pseudomorphic V on Nb(110), 3 monolayers | r²SCAN+rVV10 | workfunction: 3.65 eV | minimum interatomic distance between the first monolayer and substrate Nb: 2.64 angstrom | Bader charge q per atom, first atomic layer: 0.10 e | magnitude of the topmost atomic layer's Hirshfeld magnetic moment per atom (spin only): 2.25 μ_B | surface-layer d-band centre with respect to the Fermi level: 0.76 eV
pseudomorphically strained Os thin film on an adsorbate-free TaC(100) substrate, film thickness 1 ML | r²SCAN+rVV10 | workfunction: 4.24 eV | minimum interatomic distance between the first monolayer and substrate C: 1.91 angstrom | Bader charge q per atom, first atomic layer: -0.32 e | magnitude of the topmost atomic layer's Hirshfeld magnetic moment per atom (spin only): 0.00 μ_B | surface-layer d-band centre with respect to the Fermi level: -1.09 eV
pseudomorphic Fe film on fcc Co(110), film thickness 1 ML | r²SCAN+rVV10 | workfunction: 3.85 eV | minimum interatomic distance between the first monolayer and substrate Co: 2.41 angstrom | Bader charge q per atom, first atomic layer: 0.20 e | magnitude of the topmost atomic layer's Hirshfeld magnetic moment per atom (spin only): 3.21 μ_B | surface-layer d-band centre with respect to the Fermi level: -1.69 eV
Ag in Fm-3m, free-standing 1.03 nm diameter [110] nanowire, 14 atoms per repeat | PBEsol on rescaled r²SCAN geometries (remark: this method missed its lab check on elements' work functions) | WF: 4.34 eV